- α-GaN, complex of N-site O and a missing Ga atom, total magnetic moment 2 μB for q = 0 and 1 μB for q = -1: HISS (remark: the spin is unsure; such values missed their lab check) PL FWHM (0 K, electron capture, initial charge 0) 0.45 eV, free-to-bound emission linewidth at 0 K (hole capture in charge state -1) 0.43 eV